Simulation summary

[HISS] rock-salt GaN (Fm-3m), Mo substituting for Ga, 1 in 27 (remark: doubtful): calculated largest eigenvalue gap in the neighborhood of the Fermi level = 1.923 eV [measured: undoped GaN (wurtzite, P63mc): band gap 3.42 eV (300 K)]
[BLYP] Ca2SnO4 (Pbam), Sc substituting for Ca, 1 in 8 (remark: doubtful: it includes the strain energy of another functional's geometry): substitutional energy = 0.08 eV
[rVV10] AlGaTe2 (Cm) (remark: doubtful: it relaxed to a cell whose proportions differ from the given one's by over 8%): volume = 31.9 Å^3/atom
[DD-r²SCANH] K3Cd3OCl8 (P1), far pair: calculated energy of the lowest unoccupied state relative to the highest occupied state = 4.580 eV, total spin moment ms of the cell = 2 μ_B, maximum site-projected spin moment = 0.886 μ_B